{"compound": "single H-for-Cu substitution 3.5 Å under the terminating Al plane of θ-CuAl2(001)", "system": "H sits at the side of the vacancy, whose formation is included", "method": "rev-vdW-DF2", "remark": "this method missed its lab check on pure metals", "substitution energy (H taken from gaseous ½ H2, Cu returned to solid Cu) [eV]": 1.46}